With r²SCAN+rVV10, we obtain for a W monomer on a pseudomorphic Ta monolayer supported on W(110) (remark: not checked against measurements; the added element's arrangement is assumed) a hopping diffusion barrier in the easiest direction of 0.606 eV. With r²SCAN+rVV10, we obtain for a freestanding HfO₂ membrane with (010) faces and 6 cation layers, derived from the monoclinic P21/c polymorph (clean surface, 2×1 supercell) (remark: the same calculation in HSE06 missed its lab check; the k-mesh can miss a band edge) an ionisation energy (from the bulk band edge, mean of both faces) of 8.27 eV. Calculations on the reaction O-H* + MoOF4 → O-MoOF3* + HF on disordered RuO2 layer on Ru(0001), with 3.8 OH per nm² (a model of ruthenium's native oxide) (1.57 nm² cell) with RPBE//r²SCAN+rVV10 (remark: r2SCAN+rVV10 missed its lab check on barriers; its electronic state is in doubt; one patch of a glass that a learned potential made) yield a transition-state energy (relative to the separated reactants) of 0.25 eV. With r²SCAN+rVV10 with HSE06 band edges, we obtain for tungsten in an interstitial position (Wᵢ) in h-BN (remark: a lower state may be missing; a charge may not be stable) a highest stable charge of 3 e. Calculations on an In atom (neighbours O at 2.10, 2.11, 2.12, 2.14 and 2.17 Å; nearest metal Ga at 3.13 Å; 4.79 Å from the defect) at an O vacancy (charge +1; the missing O was bonded to 2 Ga and 2 Zn; nearest metals Ga at 1.7 Å, Zn at 2.1 Å, Zn at 2.3 Å, Ga at 2.6 Å and Zn at 3.5 Å) in low-density amorphous structure of InGaZnO₄ at 5.24 grams per cubic centimetre with LAK on r²SCAN geometries (remark: a learned potential made the glass; the structure isn't a minimum in HSE06; this form is never the stable one in HSE06) yield a net s spin on the atom (in its PAW sphere) of 0.005 electrons, a net p spin on the atom (in its PAW sphere) of 0.003 electrons and a net d spin on the atom (in its PAW sphere) of 0.001 electrons. Calculations on a magnesium–hydrogen defect pair (Mg_Zr–Hᵢ) in monoclinic ZrO₂ (charge -1, atom: O with 1 H at 0.99 Å, 2 Zr at 2.16 to 2.26 Å, 1 Mg at 2.24 Å and 1 O at 2.62 Å, 1.0 Å from the defect) with DFT (r2SCAN) yield a Bader charge of O (ground state) of -1.39 e and a change in the Bader charge of O (from the perfect crystal) of -0.09 e. Calculations on the band of the O-H stretch of hydrogen-bonded OH bonded to Si (the 2nd highest in wavenumber of 3 such; one mode per cell) at the reacting site before the step O-H* + O-Hf(C5H5)(NMe2)2* → (O)2Hf(C5H5)(NMe2)* + HNMe2 (earlier: HfCp(NMe2)3 binds at O-H and loses NMe2 as HNMe2) on a-SiO₂ terminated by OH at an areal density of 4.1 nm⁻² (A_cell = 1.5 nm²) with r²SCAN+rVV10 (remark: such values missed their lab check in r2SCAN+rVV10; one small patch, and a learned potential made the glass; rough for a hydrogen-bonded group) yield an anharmonic wavenumber (Morse estimate) of 3180 cm-1. With HSE06-D3(BJ)//r²SCAN+rVV10, we obtain for the ligand transfer F* + CCl4 → Cl* + CFCl3, which hands Cl to a top Zn atom (originally bonded to 4 F and 1 O) on (10-10) surface of fluorinated wurtzite-type ZnO, 11.9 F atoms/nm² (A = 1.34 nm² per surface cell) (remark: r2SCAN+rVV10 missed its lab check on barriers; a higher saddle may lie on the way; the surface is metastable, as it has a lower form) an activation barrier (from the adsorbed state) of 0.79 eV, a transition-state energy (relative to the separated reactants) of 0.32 eV and a reverse barrier (from an intermediate) of 0.84 eV. Calculations on F_i in a-In-Zn-O (In:Zn = 1:2) (E_F at the CBM, referenced to ½F₂) with HSE06 (relaxed in HSE06) (remark: a learned potential made the glass; not checked against measurements) yield a standard deviation over sites of the formation energy (charge -1) of 0.24 eV. With rev-vdW-DF2//r²SCAN+rVV10, we obtain for the reaction GeH4(g) → GeH3* + H* (dissociative adsorption; GeH3 goes to the Sn atom and H to the Ge atom) at neighbouring atoms of two dimers in one row (bare Ge and bare Sn) on bare Ge(001)-2×1 surface (lateral cell area of 2.56 nm²) (remark: not checked against measurements) an adsorption energy before reaction (negative if bound) of -0.30 eV and a reaction energy (from the separated reactants to the product) of -0.82 eV. With r²SCAN + defect scattering theory, we obtain for a titanium-on-aluminum substitution (TiAl) in AlRh (Pm-3m) (remark: not checked against measurements) a residual resistivity in the dilute limit of 10.4 μΩ cm per at.%. With DFT-LDA, we obtain for O-deficient orthorhombic Pca2_1 Hf₀.₂₅Zr₀.₇₅O₂ with uncompensated vacancies on 6.25% of the O sites (fully relaxed Zr₂₄Hf₈O₆₀ supercell, one special quasi-random structure) (remark: not checked against measurements) a lattice constant a of 5.200 Å, a lattice constant b of 5.009 Å and a lattice constant c of 4.988 Å.